compound	symmetry	theory	result
Sr3YMn2O8	Amm2	HSE06	theoretical energy band gap 0.00 eV
tetragonal K2Se4TiZn	I-4	r2SCAN+rVV10	closest Ti–Se contact distance 2.39 Å; closest Zn–Se contact distance 2.45 Å; closest K–Se contact distance 3.21 Å
hexagonal PPtSr	P-6m2	r²SCAN	resistivity–mean free path product along the worst axis 82.7 ×10⁻¹⁶ Ω m²
rhombohedral CsO8PuS2	R-3	r2SCAN+U	magnitude of CQ(S) 4.76 MHz; highest-frequency S NQR line 2.38 MHz
trigonal Ag2Ba3Pt2Zn4	P-3m1	r²SCAN	wavelength of the reflectance dip 440 nm; reflectivity at the dip 46 %
orthorhombic BeCsSe3Y	Cmcm	r2SCAN+rVV10	Vzz(Be) -0.37 ×10²¹ V/m²; EFG asymmetry (Be) 0.45; magnitude of CQ(Be) 0.475 MHz; highest-frequency Be NQR line 0.246 MHz
C7H15NO5	P21	HSE06	theoretical energy band gap 6.71 eV
monoclinic C12H12B2F4N4O	P2_1	r2SCAN+rVV10	mh* along b 3.0 m₀; effective mass of holes at 2° to the a-axis 9.9 m₀
monoclinic Au3InMg	Cm	r²SCAN	rigidity modulus 25.1 GPa; Young modulus 69.4 GPa; Poisson's ratio (μ) 0.38; crystallographic density Dx 13.2 g/cm^3; bulk modulus B 93.8 GPa; universal anisotropy index A^U 1.9
trigonal Ba2Se3Y	P-3m1	r2SCAN+rVV10	lightness in the CIE L*a*b* color space 34; a* -2; yellowness (b*) -18; chroma C* 18
orthorhombic In2LaPt3	Pnma	r²SCAN	Fermi-level density of states 0.34 per eV per atom
triclinic ClMoSe4	P-1	r2SCAN+rVV10 shifted to the HSE06 gap	589 nm refractive index for polarization 61° off the c-axis 3.03; refractive index at 589 nm in a direction 10° from the a axis 3.62; refractive index at 589 nm in a direction 35° from the b axis 3.78
triclinic H4LiMnO14P4	P-1	r2SCAN+U+rVV10	maximum local spin magnetic moment μ_spin within a sphere 3.31 μ_B
orthorhombic Au5Bi	Cmmm	r²SCAN	Bader partial charge averaged over Au sites -0.16 e; Bader partial charge averaged over Bi sites 0.78 e
orthorhombic Ca2CuNi	Amm2	r²SCAN	width of the hyperbolic region 0.00 eV; average interband contribution to Im(ε) in the 800–2500 nm range 28
SrCaGe2N4	I-4	r²SCAN	conduction-band effective mass parallel to the ab plane 0.34 m₀; effective mass of electrons along the crystallographic c axis 0.30 m₀